compound & case & theory & remark & result \\
\hline
alpha-cristobalite SiO$_2$ (101) surface, single silanol coverage 4.9 /nm² & reaction O-SiMe2(NMe2)* + N2O → O-SiMe(NMe2)(OMe)* + N2 (oxidant's insertion; following O-H* + SiMe2(NMe2)2 → O-SiMe2(NMe2)* + HNMe2; the grafted Si is bonded to one O of the surface), 1.63 nm² cell & transition-state theory on ωB97M-V//r2SCAN+rVV10 & not checked against measurements & log10 of the rate of crossing the barrier in s⁻¹ (from the gas at 1 Torr, per free site, 100 °C) -30.9; log10 of the rate of crossing the barrier in s⁻¹ (from the gas at 1 Torr, per free site, 200 °C) -23.8; log10 of the rate of crossing the barrier in s⁻¹ (from the gas at 1 Torr, per free site, 300 °C) -19.1; log10 of the rate of crossing the barrier in s⁻¹ (from the gas at 1 Torr, per free site, 400 °C) -15.8; log10 of the rate constant of crossing the barrier in s⁻¹ (from the adsorbed state, 100 °C) -24.6; log10 of the rate constant of crossing the barrier in s⁻¹ (from the adsorbed state, 200 °C) -16.8 \\
4H polytype of SiC (P6₃mc) with tellurium substituted for 2.08% of its carbon atoms (1.0×10²¹ dopants per cm³) & periodic array of neutral dopants, site beside 4 Si (hexagonal), at the undoped r2SCAN lattice, site symmetry m, no spin-orbit coupling & LAK on r2SCAN geometries & not checked against measurements; another form is close in energy, and other methods may prefer it; one dopant per cell can't show mixed charge states & number of free carriers per dopant in the host's bands 0.00 \\
InGaZnO$_4$ with an amorphous structure & Zn atom (neighbours O at 1.86, 1.88 and 1.91 Å; nearest metal Zn at 2.74 Å; 2.52 Å from the defect) at an O vacancy (charge +2; the missing O was bonded to 1 In, 1 Ga and 2 Zn; nearest metals Zn at 1.9 Å, Ga at 2.1 Å, Zn at 2.5 Å, In at 3.0 Å and Ga at 3.1 Å) & DFT-r2SCAN & such values missed their lab check; a learned potential made the glass & quadrupole coupling C_Q of ⁶⁷Zn 55.6 MHz; field-gradient asymmetry η 0.29 \\
the gas-phase reaction AlF2Cl → AlFCl + F & - & a collision-limit estimate on r2SCAN-D4//PBE0-D3(BJ) & not checked against measurements & log10 of an upper bound on the high-pressure rate constant in s⁻¹ (200 °C) -51.9; log10 of an upper bound on the high-pressure rate constant in s⁻¹ (300 °C) -39.8; log10 of an upper bound on the high-pressure rate constant in s⁻¹ (400 °C) -31.3 \\